Computed values

Q: What does SevenNet-l3i5 (machine-learned potential) give for a neutral Va_Pd center (8-fold site) in Sr2Pd3InSn4 (space group P-4m2) (30-atom supercell, referenced to the pure elements)?
A: The defect formation energy is 1.0 eV.

Task: estimate the GGA-PBEsol result for a neutral H_i center in LuScCu2O2Se2 (space group P4mm) (32-atom supercell, referenced to the pure elements).
Answer: defect formation energy 1.3 eV

Q: What does GGA-PBEsol give for a neutral Va_Sc center (site 1 of 2) in Sc2Se3 (space group C2/c) (Se-rich environment, 30 atoms per supercell)?
A: The defect formation energy is 2.5 eV.

Task: estimate the GGA-PBEsol result for a neutral In_Au center (10-fold site) in Au4In2Sb (space group P21/m) (28-atom supercell, referenced to the pure elements).
Answer: defect formation energy 0.1 eV